DFT results

| crystal | symmetry | system | theory | remark | result |
|---|---|---|---|---|---|
| tetragonal Y₄SiSb₂ | I4̄2d | As substitutional on Sb (As_Sb), 1-in-8 replacement | PBEsol | - | N(E) within ~0.4 eV of E_F 0.777 states/eV per atom |
| rhombohedral Ge₂SiC | R3m | Ga substitutional on Si (Ga_Si) (next to 3 C and 1 Si), 25% Ga doping | GFN1-xTB (tight binding) | - | N(E) within ~0.4 eV of E_F 0.179 states/eV per atom |
| hexagonal Ni₆LaGe₄ | P6̄m2 | In substitutional on Ge (In_Ge) (9-fold site), 1-in-12 replacement | optB88-vdW | - | N(E) within ~0.4 eV of E_F 0.597 states/eV per atom |
| V5Ga3 | I-4m2 | neutral H interstitial, 32-atom cell | HSEsol | - | N(E) within ~0.4 eV of E_F 0.420 states/eV per atom |
| tetragonal Ga₂Zn₂Y | I4/mmm | - | r²SCAN+rVV10+SOC | doubtful: differences from other cells or methods may come from unequal k-meshes, smearings or other settings | N(E) within ~0.4 eV of E_F 0.230 states/eV per atom |
| A15 Mo₃Ge | - | neutral Mo monovacancy (V_Mo), 32-atom host supercell | PBEsol | - | N(E) within ~0.4 eV of E_F 0.535 states/eV per atom |
| orthorhombic VTi₅N₃ | Cmmm | - | AM05 | - | N(E) within ~0.4 eV of E_F 0.547 states/eV per atom |
| tetragonal ScLaP | I4/mmm | - | HSE06 | - | N(E) within ~0.4 eV of E_F 0.847 states/eV per atom |
| rhombohedral WNb₂TaC₃ | R3m | neutral Ta monovacancy (V_Ta), 28-atom host supercell | PBEsol | - | N(E) within ~0.4 eV of E_F 0.450 states/eV per atom |
| hexagonal Sc₆YLa | P6̄m2 | - | PBEsol | - | N(E) within ~0.4 eV of E_F 1.660 states/eV per atom; Voigt–Reuss–Hill shear modulus 25.69 GPa; E_VRH 65.46 GPa; elastic tensor component C11 81.30 GPa; elastic tensor component C12 32.46 GPa; elastic tensor component C13 27.71 GPa |
| tetragonal Pt₅ZrAs | P4/mmm | neutral interstitial Pt (Ptᵢ), 28-atom host supercell | r²SCAN+rVV10 | - | N(E) within ~0.4 eV of E_F 0.388 states/eV per atom |
| VW4CN4 | P3m1 | neutral W-on-V antisite, 40-atom cell | PBEsol | - | N(E) within ~0.4 eV of E_F 0.412 states/eV per atom |
| AuAg | P-3m1 | neutral Ar interstitial, 36-atom cell | HSE06 | doubtful | N(E) within ~0.4 eV of E_F 0.263 states/eV per atom |
| orthorhombic SnGa₄Pd₃Ba₂ | C222 | Zn substitutional on Ga (Zn_Ga) (site 1 of 3), 1-in-12 replacement | r²SCAN+SOC | doubtful: a reported test of magnetic order or of stability may not show what is said of it | N(E) within ~0.4 eV of E_F 0.484 states/eV per atom |
| Cu2CoPbSe4 | Fmm2 | - | PBEsol | - | N(E) within ~0.4 eV of E_F 0.614 states/eV per atom; spin polarisation near the Fermi level -9.61 %; highest spin magnetic moment among all atomic sites 1.510 Bohr magnetons |
| tetragonal RuNiCaGe₂ | I4̄m2 | - | HSE03 | - | N(E) within ~0.4 eV of E_F 0.295 states/eV per atom |
| MgAu5As | P4/mmm | neutral Mg vacancy, 28-atom cell | r2SCAN | - | N(E) within ~0.4 eV of E_F 0.350 states/eV per atom |
| monoclinic Y₃LaSi₄ | Cm | - | optB88-vdW | - | N(E) within ~0.4 eV of E_F 0.626 states/eV per atom |
| tetragonal PdCo₈ | I4/mmm | neutral Pd on the Co site (Pd_Co) (next to 11 Co and 1 Pd), 27-atom host supercell | PBEsol | - | N(E) within ~0.4 eV of E_F 1.062 states/eV per atom; spin polarisation near the Fermi level -61.09 %; highest spin magnetic moment among all atomic sites 1.740 Bohr magnetons |
| isoferroplatinum (Pt₃Fe) | - | Hf substitutional on Pt (Hf_Pt), 1-in-24 replacement | HSE06 | not the ground state | N(E) within ~0.4 eV of E_F 0.380 states/eV per atom; spin polarisation near the Fermi level -9.74 %; highest spin magnetic moment among all atomic sites 3.815 Bohr magnetons |
| L12 PdCu3 | Pm-3m | Ir substituting for Cu, 1 in 24 | HSE06 | - | N(E) within ~0.4 eV of E_F 0.285 states/eV per atom |
| tetragonal ordered Ta₀.₁₂₅Nb₀.₈₇₅ | I4/mmm | - | optB88-vdW | - | N(E) within ~0.4 eV of E_F 1.439 states/eV per atom |
| AgInSbS4 | Imma | Br substituting for S (next to 1 Ag, 1 In and 2 Sb), 1 in 16 | HSEsol | doubtful: the cells may differ in a second way, such as a distortion that only some of them made, so their differences needn't come from the stated change | N(E) within ~0.4 eV of E_F 0.174 states/eV per atom |
| TiNb10 | C2/m | Ta substituting for Nb (site 1 of 5), 1 in 30 | r²SCAN+rVV10 | - | N(E) within ~0.4 eV of E_F 1.395 states/eV per atom |